First-principles data

DFT-r2SCAN gives Fe1 Na1 S2 (space group I-42d, no. 122) a total magnetic moment per atom of 0.0 Bohr magnetons per atom.
DFT-r2SCAN predicts that Co3WN5 (space group I4/mmm) (remark: the magnetic order is undecided) has a total magnetic moment per atom of 0.0 Bohr magnetons per atom.
DFT-r2SCAN gives Cu2 O4 Zr1 (space group P-1, no. 2) a total magnetic moment per atom of 0.0 Bohr magnetons per atom.
r²SCAN+U+rVV10 gives Cu1 Ir2 O6 (space group C2/m, no. 12) a total magnetic moment per atom of 0.0 Bohr magnetons per atom.
DFT-r2SCAN gives Ge3 Mg5 Sr1 (space group Pnma, no. 62) a total magnetic moment per atom of 0.0 Bohr magnetons per atom.
DFT-r2SCAN predicts that Ge1 Y2 (space group P-3m1, no. 164) has a total magnetic moment per atom of 0.0 Bohr magnetons per atom.
DFT-r2SCAN gives W2Re10C7 (space group P-6m2) a total magnetic moment per atom of 0.0 Bohr magnetons per atom.
DFT-r2SCAN gives Th3SeS2 (space group Immm) a total magnetic moment per atom of 0.0 Bohr magnetons per atom.
r²SCAN+rVV10 gives Li1 Sm2 Te5 Y1 (space group Cmc21, no. 36) (remark: 4f moments left out) a total magnetic moment per atom of 0.0 Bohr magnetons per atom.
DFT-r2SCAN gives MgZn3S4 (space group R-3m) a total magnetic moment per atom of 0.0 Bohr magnetons per atom.
DFT-r2SCAN gives Cu1 Fe2 S2 Se2 Tl1 (space group Ccc2, no. 37) a total magnetic moment per atom of 0.0 Bohr magnetons per atom.
DFT-r2SCAN predicts that Cr2 Ge1 (space group Pmmn, no. 59) has a total magnetic moment per atom of 0.0 Bohr magnetons per atom.
r²SCAN+D4 predicts that Ti2V (space group P-3m1) has a total magnetic moment per atom of 0.0 Bohr magnetons per atom.
DFT-r2SCAN gives Ag1 C3 Zn5 (space group Pc, no. 7) a total magnetic moment per atom of 0.0 Bohr magnetons per atom.
DFT-r2SCAN predicts that Be16 K1 O28 Sb5 (space group Cmm2, no. 35) has a total magnetic moment per atom of 0.0 Bohr magnetons per atom.
r²SCAN+U gives Ca5 Cu6 O12 (space group P2/c, no. 13) a total magnetic moment per atom of 0.0 Bohr magnetons per atom.
DFT-r2SCAN gives YFeGe (space group Cmcm) a total magnetic moment per atom of 0.0 Bohr magnetons per atom.
DFT-r2SCAN predicts that Mo1 S4 Sc1 Zn1 (space group Imma, no. 74) has a total magnetic moment per atom of 0.0 Bohr magnetons per atom.
DFT-HSE06 gives Fe2O(PO4) (space group C2/c) a total magnetic moment per atom of 0.0 Bohr magnetons per atom.
DFT-r2SCAN gives Co1 Ir2 (space group P63mc, no. 186) a total magnetic moment per atom of 0.0 Bohr magnetons per atom.
r²SCAN+rVV10 predicts that ZnInGaS4 (space group P21/m) has a total magnetic moment per atom of 0.0 Bohr magnetons per atom.
DFT-r2SCAN gives C1 Mn3 V1 (space group Pm-3m, no. 221) a total magnetic moment per atom of 1.2 Bohr magnetons per atom.
r²SCAN+rVV10 gives In1 O6 Sb1 Zr1 (space group P2, no. 3) a total magnetic moment per atom of 0.0 Bohr magnetons per atom.
r²SCAN+rVV10 gives Al1 C3 N5 (space group P212121, no. 19) a total magnetic moment per atom of 0.0 Bohr magnetons per atom.
DFT-r2SCAN gives Cu5RuO4 (space group P-1) a total magnetic moment per atom of 0.0 Bohr magnetons per atom.
DFT-r2SCAN gives Bi6 Na1 Zn1 (space group P6/mmm, no. 191) a total magnetic moment per atom of 0.0 Bohr magnetons per atom.
DFT-r2SCAN predicts that Ag2 Fe5 Na1 S9 (space group P21, no. 4) has a total magnetic moment per atom of 0.0 Bohr magnetons per atom.
DFT-r2SCAN predicts that Bi1 Co5 Ti1 (space group P3, no. 143) (remark: the magnetic order is undecided) has a total magnetic moment per atom of 1.0 Bohr magnetons per atom.
DFT-r2SCAN predicts that B1 Sc2 (space group P-3m1, no. 164) (remark: the magnetic order is undecided) has a total magnetic moment per atom of 0.0 Bohr magnetons per atom.
DFT-r2SCAN predicts that Bi1 Si1 (space group P63/mmc, no. 194) has a total magnetic moment per atom of 0.0 Bohr magnetons per atom.
r²SCAN+rVV10 predicts that Mo4 N3 (space group Imm2, no. 44) has a total magnetic moment per atom of 0.0 Bohr magnetons per atom.
DFT-r2SCAN predicts that Zr3O (space group C2/m) has a total magnetic moment per atom of 0.0 Bohr magnetons per atom.